rhombohedral GaNi$_3$B in R$\bar{3}$m, No. 166 was studied in HSE06, where its computed E$_{gap}$ equals 0.0 eV. monoclinic FeSc$_2$C$_2$ in C2/m, No. 12 was studied in r²SCAN, where its atomic volume equals 13 Å³/atom. Within PBEsol, a neutral titanium vacancy (V$_{Ti}$) in trigonal WTi$_2$ in P$\bar{3}$m1, No. 164 (titanium-rich, 27 atoms/cell) is found to have a ΔE$_f$ of 2.9 eV. Within HISS, the (101) surface of BaCa in P4/nmm (8.3 Å film) is found to have an electronic DOS in a window of about ±0.2 eV centered on the Fermi energy of 1.130 states/eV per atom.